Calculated properties

According to MACE-MPA-0 (machine-learned potential), K₂NbRuO₆ [Fm3̄m] has an E_f of -2.0 eV atom⁻¹.
At the PBEsol level, Gd₂MnCo₂ [Immm] (remark: not the ground state) shows a magnetization M of 3.4 μB per atom.